Ca₇As₃O₂ (No. 139) by DFT (PBEsol) => density of states N(E) averaged over approximately EF ± 0.4 eV 0.450 states/eV per atom, modulus of rigidity (Hill average) 34.85 GPa, E_VRH 87.46 GPa, C11 112.8 GPa, C12 35.46 GPa, C13 38.00 GPa
PtCoLa₂C (No. 123) by DFT (r2SCAN) => K0 109 GPa
Ge₂SeTe (No. 31), (010)-plane biaxial strain: +2.4% by r2SCAN+rVV10 => directional harmonic mean hole mass ⟨1/mh*⟩⁻¹ 0.348 m₀, total energy per atom referenced to zero strain 6.921 meV per atom, average of the two in-plane principal stresses (tension taken as positive) 1.774 GPa
HfV (Pm-3m), spins up-up-down-down by OFR2 => magnetization M 0.00 μB/atom
SnPb₂BeTe₄ (No. 10) by DFT (PBEsol) => density of states N(E) averaged over approximately EF ± 0.2 eV 0.096 states/eV per atom
Cs2Rb2KCuSb2 (R-3m), +2% biaxial strain in the (10-10) plane, other dimensions held by MACE-MPA-0 (machine-learned potential) => total energy per atom referenced to zero strain 3.380 meV per atom, average of the two in-plane principal stresses (tension taken as positive) 0.610 GPa
Ge₄Se₃Te, freestanding sheet by GW (G0W0 from r2SCAN) => calculated minimum direct band gap 1.360 eV
Cu8Ru (I4/mmm) by hybrid DFT (HSE06) => K0 144 GPa
C₂₀H₂₀AsF₆O₄S₁₂ (No. 2) by rVV10 (remark: without LO-TO splitting) => highest Γ-point phonon frequency 3077 cm^-1
Hf3Zr3RuBi2 (P-62m) by SevenNet-l3i5 (machine-learned potential) (remark: without LO-TO splitting) => highest Γ-point phonon frequency 179 cm^-1
ZnMgSrF₆ (No. 149), (0001)-plane biaxial strain: +0.5% by hybrid DFT (HSE06) => volume per atom 14.2 Å³ per atom
RuNi3Ag3Al (R3m) by SevenNet-0 (machine-learned potential) => C11 195.8 GPa, C12 120.1 GPa, C13 103.5 GPa, C33 228.7 GPa, C44 16.60 GPa
La6SbBi5 (C2/m) by DFT (r2SCAN) => shortest Sb nearest-neighbour distance 3.297 Å, longest center-to-vertex distance in the Sb coordination polyhedron 3.297 Å
SnAlMn (No. 129), +−+− spin arrangement by DFT (PBEsol) => mean NN distance 2.619 Å
NbTaY₂N₄O₂ (No. 6) by DFT (r2SCAN) => directional harmonic mean hole mass ⟨1/mh*⟩⁻¹ 0.929 m₀
Cs₆TeSO₈F₂ (No. 216), under biaxial strain of +3% in the (111) plane, other dimensions fixed by hybrid DFT (HSE06) => mean NN distance 2.280 Å, shortest S nearest-neighbour distance 1.479 Å, longest center-to-vertex distance in the S coordination polyhedron 1.480 Å
SnPb₃Se₃Te (No. 38), (001)-plane biaxial strain: -1% by PET-MAD-S 1.6 (machine-learned potential) => total energy per atom referenced to zero strain 1.500 meV per atom, average of the two in-plane principal stresses (tension taken as positive) -0.794 GPa
HgCu₂SiSe₂Te₂ (No. 40) by DFT (r2SCAN) => volume per atom 25.4 Å³ per atom
C₂H₆Hg (No. 14), [001]–[010] shear strain: +2.25% by HSE06+D3 => calculated minimum direct band gap 5.343 eV, total energy per atom referenced to zero strain 0.082 meV per atom, σ_shear 0.120 GPa
BiZr₂N (No. 194) by SevenNet-0 (machine-learned potential) (remark: doubtful: it relaxed to a cell whose proportions differ from the given one's by over 8%) => K0 128 GPa
SrCaO4 (C2) by DFT (PBEsol) => directional harmonic mean hole mass ⟨1/mh*⟩⁻¹ 1.477 m₀, modulus of rigidity (Hill average) 39.45 GPa, E_VRH 102.8 GPa, Poisson's ratio (Voigt–Reuss–Hill average) 0.303, isotropic aggregate VP 6.005 km s⁻¹
MnScAsO (No. 129), AFM ↑↑↓↓ by hybrid DFT (HSE06) => maximum spin magnetic moment on a single atom 3.769 Bohr magnetons
MoVHf₄N₄ (No. 8) by MACE-MPA-0 (machine-learned potential) => formation energy from the elements -1.32 eV/atom
Al₄AgCo₃ (No. 156), constrained to the Co₃CuAl₄ lattice by r2SCAN+rVV10 => C13 104.5 GPa, C33 266.8 GPa, C44 55.93 GPa, maximum spin magnetic moment on a single atom 1.801 Bohr magnetons, Poisson's ratio (Voigt–Reuss–Hill average) 0.341